formula & symmetry & functional & result \\
\hline
double perovskite Ca$_2$CrSbO$_6$ & - & r²SCAN+U & rms displacement along one axis at 298 K (Ca) 0.077 Å; rms displacement along one axis at 298 K (Cr) 0.054 Å; rms displacement along one axis at 298 K (Sb) 0.049 Å; rms displacement along one axis at 298 K (O) 0.076 Å \\
Ca3Mn2Ge3O12 & I41/a & r²SCAN+U & rms displacement along one axis at 298 K (Ca) 0.080 Å; rms displacement along one axis at 298 K (Mn) 0.065 Å; rms displacement along one axis at 298 K (Ge) 0.067 Å; rms displacement along one axis at 298 K (O) 0.082 Å \\